Relaxed structures from a DFT study of these cases:
- an inhibitor layer of 2,2,6,6-tetramethyl-3,5-heptanedione (enol) (bound by Hthd → C11H19O2* + ½ H2) on bare TiN(100)
- a full inhibitor layer of 2,2,6,6-tetramethyl-3,5-heptanedione (enol) (bound by Hthd → C11H19O2* + ½ H2) on bare TiN(100)

They can include metastable forms and reference structures, such as a clean host or a free molecule. Learned potentials proposed many of the starting structures, and made any amorphous part.

A slab (C22H38N80O4Ti80), relaxed in r2SCAN+rVV10 with the first 80 atoms held:
224
Lattice="13.3585 0 0 0 13.3585 0 0 0 27.5" pbc="T T F"
N 0 0 6
N 6.679 0 6
Ti 4.676 0.668 6
Ti 11.355 0.668 6
N 2.672 1.336 6
N 9.351 1.336 6
Ti 0.668 2.004 6
Ti 7.347 2.004 6
N 5.343 2.672 6
N 12.023 2.672 6
Ti 3.34 3.34 6
Ti 10.019 3.34 6
N 1.336 4.008 6
N 8.015 4.008 6
Ti 6.011 4.676 6
Ti 12.691 4.676 6
N 4.008 5.343 6
N 10.687 5.343 6
Ti 2.004 6.011 6
Ti 8.683 6.011 6
N 0 6.679 6
N 6.679 6.679 6
Ti 4.676 7.347 6
Ti 11.355 7.347 6
N 2.672 8.015 6
N 9.351 8.015 6
Ti 0.668 8.683 6
Ti 7.347 8.683 6
N 5.343 9.351 6
N 12.023 9.351 6
Ti 3.34 10.019 6
Ti 10.019 10.019 6
N 1.336 10.687 6
N 8.015 10.687 6
Ti 6.011 11.355 6
Ti 12.691 11.355 6
N 4.008 12.023 6
N 10.687 12.023 6
Ti 2.004 12.691 6
Ti 8.683 12.691 6
Ti 0 0 8.112
Ti 6.679 0 8.112
N 4.676 0.668 8.112
N 11.355 0.668 8.112
Ti 2.672 1.336 8.112
Ti 9.351 1.336 8.112
N 0.668 2.004 8.112
N 7.347 2.004 8.112
Ti 5.343 2.672 8.112
Ti 12.023 2.672 8.112
N 3.34 3.34 8.112
N 10.019 3.34 8.112
Ti 1.336 4.008 8.112
Ti 8.015 4.008 8.112
N 6.011 4.676 8.112
N 12.691 4.676 8.112
Ti 4.008 5.343 8.112
Ti 10.687 5.343 8.112
N 2.004 6.011 8.112
N 8.683 6.011 8.112
Ti 0 6.679 8.112
Ti 6.679 6.679 8.112
N 4.676 7.347 8.112
N 11.355 7.347 8.112
Ti 2.672 8.015 8.112
Ti 9.351 8.015 8.112
N 0.668 8.683 8.112
N 7.347 8.683 8.112
Ti 5.343 9.351 8.112
Ti 12.023 9.351 8.112
N 3.34 10.019 8.112
N 10.019 10.019 8.112
Ti 1.336 10.687 8.112
Ti 8.015 10.687 8.112
N 6.011 11.355 8.112
N 12.691 11.355 8.112
Ti 4.008 12.023 8.112
Ti 10.687 12.023 8.112
N 2.004 12.691 8.112
N 8.683 12.691 8.112
N 6.682 0 10.238
Ti 4.679 0.664 10.223
Ti 11.382 0.678 10.229
N 2.667 1.34 10.24
N 9.356 1.332 10.24
Ti 0.641 1.994 10.228
Ti 7.343 2.008 10.223
N 5.341 2.672 10.238
Ti 3.338 3.342 10.226
Ti 10.038 3.326 10.216
N 1.333 4.006 10.244
N 8.021 4.006 10.238
Ti 6.011 4.676 10.218
Ti 12.691 4.674 10.242
N 4.001 5.346 10.238
N 10.689 5.345 10.243
Ti 1.984 6.024 10.217
Ti 8.683 6.009 10.224
N 6.681 6.679 10.238
Ti 4.68 7.343 10.221
Ti 11.382 7.358 10.226
N 2.667 8.019 10.241
N 9.356 8.012 10.241
Ti 0.64 8.673 10.226
Ti 7.343 8.687 10.221
N 5.341 9.351 10.238
Ti 3.34 10.021 10.224
Ti 10.039 10.006 10.217
N 1.334 10.685 10.243
N 8.022 10.685 10.238
Ti 6.012 11.355 10.218
Ti 12.69 11.356 10.241
N 4.001 12.024 10.238
N 10.689 12.025 10.244
Ti 1.984 12.704 10.216
Ti 8.685 12.688 10.226
N 12.023 2.675 10.267
N -0.001 6.675 10.266
N 12.024 9.355 10.266
N -0.001 13.355 10.267
Ti 6.678 0 12.232
Ti 2.682 1.338 12.228
Ti 9.341 1.333 12.228
Ti 5.344 2.672 12.232
Ti 1.332 4.012 12.237
Ti 8.007 4.011 12.226
Ti 4.014 5.341 12.226
Ti 10.688 5.34 12.232
Ti 6.679 6.68 12.232
Ti 2.681 8.017 12.226
Ti 9.342 8.013 12.226
Ti 5.344 9.35 12.232
Ti 1.335 10.69 12.232
Ti 8.008 10.689 12.227
Ti 4.015 12.019 12.226
Ti 10.69 12.018 12.237
N 11.333 0.653 12.325
N 0.689 2.019 12.325
N 9.997 3.345 12.34
N 2.025 6.008 12.343
N 11.332 7.333 12.322
N 0.691 8.697 12.323
N 9.997 10.022 12.343
N 2.026 12.685 12.34
Ti 0.003 0.01 12.425
N 4.677 0.668 12.39
N 7.346 2.004 12.39
Ti 12.02 2.662 12.424
N 3.342 3.341 12.391
N 6.011 4.676 12.39
N 12.689 4.676 12.352
N 8.681 6.01 12.39
Ti 0.001 6.689 12.42
N 4.676 7.347 12.391
N 7.346 8.683 12.391
Ti 12.021 9.341 12.419
N 3.342 10.02 12.39
N 6.011 11.354 12.39
N 12.692 11.354 12.351
N 8.68 12.689 12.391
O 0.071 0.128 14.384
O 11.953 2.546 14.383
O 0.047 6.795 14.381
O 11.974 9.238 14.378
H 1.661 4.927 14.739
H 10.351 11.106 14.738
H 2.722 0.241 14.827
H 9.306 2.432 14.838
H 10.614 4.541 14.851
H 1.413 11.493 14.852
H 2.744 7.067 15.175
H 9.288 8.969 15.205
C 0.165 0.408 15.618
C 11.865 2.269 15.619
C 0.112 7.04 15.622
C 11.923 9.004 15.623
H 11.678 11.759 15.711
H 0.361 4.28 15.752
C 1.303 4.831 15.767
C 10.734 11.214 15.757
C 2.594 0.366 15.907
C 9.437 2.312 15.918
C 10.693 4.47 15.939
C 1.338 11.567 15.94
H 2.585 1.433 16.141
H 9.448 1.246 16.155
H 11.585 5.017 16.249
C 2.485 6.978 16.235
C 12.696 1.34 16.263
H 2.035 4.245 16.328
C 12.701 8.025 16.262
C 9.556 9.072 16.261
H 0.446 11.021 16.255
H 10.018 11.811 16.326
H 8.577 2.771 16.413
C 10.741 2.998 16.367
H 9.822 4.961 16.379
C 1.154 6.221 16.397
C 10.889 9.831 16.4
H 2.211 11.076 16.378
C 1.292 13.039 16.363
H 3.457 13.267 16.401
H 3.293 6.434 16.734
H 2.424 7.981 16.662
H 9.622 8.075 16.7
H 8.754 9.622 16.76
H 12.698 1.341 17.34
H 12.707 8.03 17.339
C 10.862 2.911 17.886
C 0.827 6.077 17.883
C 11.232 9.99 17.882
C 1.178 13.132 17.883
H 13.2 5.629 18.032
H 12.22 10.438 18.016
H 1.249 0.805 18.232
H 10.794 1.881 18.239
H 11.807 3.334 18.236
H 0.234 12.711 18.238
H 10.049 3.475 18.35
H 1.991 12.568 18.345
H 1.567 5.429 18.359
H 0.849 7.036 18.403
H 11.214 9.036 18.411
H 10.498 10.644 18.358
